Computed values

Crystal	Space group	System	Functional	Remark	Result
gas-phase dissociation SnH2(py) → SnH(py) + H	-	py: pyridine	PBE0-D3(BJ)//ωB97X-D3(BJ)	not checked against measurements	bond dissociation energy at 0 K 2.56 eV
one Rh atom filling a single Sc vacancy 2.6 Å beneath the Al/Sc-terminated (111) facet of Al3Sc	-	-	rev-vdW-DF2	this method missed its lab check on pure metals	substitution energy (Rh taken from solid Rh, Sc returned to solid Sc) 0.45 eV; segregation energy (from the like site 4.9 Å deep, negative if this site is favored) -0.58 eV
adsorbed HF on amorphous Al2O3 at an OH coverage of 7.2 groups per nm²	-	coverage 0.90 per nm², intact	RPBE-D3//r2SCAN+rVV10	not checked against measurements; one small patch, and a learned potential made the glass; the surface is metastable, as it has a lower form; at best metastable, as a reacted form is lower in r2SCAN+rVV10	adsorption energy (negative if bound) -0.82 eV
reaction N2H4* → 2 NH2* on Ru(0001) precovered with 0.6 cymene per nm²	-	1.59 nm² cell, cymene: p-cymene	harmonic transition-state theory on RPBE//rev-vdW-DF2	-	log10 of the forward rate constant in s⁻¹ (200 °C) 10.4; log10 of the forward rate constant in s⁻¹ (300 °C) 10.9; log10 of the forward rate constant in s⁻¹ (400 °C) 11.2; log10 of the backward rate constant in s⁻¹ (300 °C, per site at unit coverages) -5.0
gas-phase dissociation W(CO)5(CNMe) → W(CO)4(CNMe) + CO	-	CNMe: methyl isocyanide	r2SCAN-D4//ωB97X-D3(BJ)	not checked against measurements	bond dissociation energy at 0 K 2.06 eV
a-SiO2 with a surface OH coverage of 4.1 per nm²	-	(cyclopentadienyl)tris(dimethylamido)hafnium adsorbed on a full inhibitor layer of 2,2,6,6-tetramethyl-3,5-heptanedione (enol) (bound by Hthd + OH* → C11H19O2* + H2O; 1.4 per nm²), 1.45 nm² cell, gas at 10 Pa	transition-state theory on HSE06-D3(BJ)//r2SCAN+rVV10	not checked against measurements; one patch of a glass that a learned potential made; the reference layer relaxed to a lower form; the slab has a lower form; with estimated vibrations	log10 of the equilibrium fractional coverage by the intact molecule, ignoring reactions (250 °C) -7.2
a-InGaZnO4 (low density, 5.24 g/cc)	-	O atom (bonded to 1 In, 1 Ga and 2 Zn; 3.43 Å from the defect) at an O vacancy holding one H (charge -1; as H on metal; the missing O was bonded to 1 Ga and 2 Zn; nearest metals Zn at 1.3 Å, Zn at 1.6 Å, Ga at 1.7 Å, In at 3.1 Å and Zn at 3.5 Å)	LAK on r2SCAN geometries	such values missed their lab check; a learned potential made the glass; metals trap two of the electrons, and in HSE06 such forms are almost never as stable as charge +1	quadrupole coupling C_Q of ¹⁷O 2.37 MHz
bare (110) face of tungsten	-	reaction MoF6 → MoF5* + F* at a full inhibitor layer of bis(dimethylamino)dimethylsilane (bound by SiMe2(NMe2)2 → SiC4H12N* + C2H6N*; 1.3 per nm²), less one molecule per cell,, 1.48 nm² cell, gas at 10 Pa	transition-state theory on optB88-vdW//r2SCAN+rVV10	not checked against measurements; from a constrained structure, not a true saddle; with estimated vibrations	log10 of the net rate per site in s⁻¹, ignoring competing reactions (250 °C) 4.2; log10 of the net rate per site in s⁻¹, ignoring competing reactions (400 °C) 4.1; log10 of the net rate per site in s⁻¹, ignoring competing reactions (550 °C) 4.1
the aqueous equilibrium [IrCl(H2O)5]²⁺ ⇌ [IrCl(OH)(H2O)4]⁺ + H⁺	-	-	DLPNO-CCSD(T)/CBS//B3LYP-D4 plus ωB97M-V/SMD solvation with no outer waters and a literature proton hydration energy	the same calculation in ωB97M-V/SMD missed its lab check; the method's mean absolute error on like measurements is 4.4 log units; a structure keeps a stray imaginary mode	pKa at 25 °C 0.3
Ti-doped tetragonal HfO2 (P42/nmc) with 6.25% of the cation sites substituted	-	clamped to the polar phase's (111) plane at +2% biaxial strain, in its own lowest orientation, one quasi-random Hf30Ti2O64 cell	LDA	not checked against measurements; the tetragonal cell is distorted, and is tetragonal only on average	mean optical permittivity 5.26
RhSi	Pnma	O migration by the interstitial mechanism	r²SCAN	not checked against measurements	migration barrier for diffusion in three dimensions (without zero-point energy) 1.48 eV; migration barrier for diffusion in three dimensions (with zero-point energy) 1.45 eV
hafnium silicon selenide (HfSiSe)	P4/nmm	r2SCAN structure	LAK + Boltzmann transport with a constant mean free path	the same calculation in r2SCAN missed its lab check; so anisotropic that a polycrystal's value can lie far from the mean	ordinary weak-field Hall coefficient at 295 K (negative if electron-like) (field along a) -25.9 ×10⁻¹⁰ m³/C; ordinary weak-field Hall coefficient at 295 K (negative if electron-like) (field along c) 1.52 ×10⁻¹⁰ m³/C; ordinary weak-field Hall coefficient at 295 K (negative if electron-like) (averaged over directions) -16.8 ×10⁻¹⁰ m³/C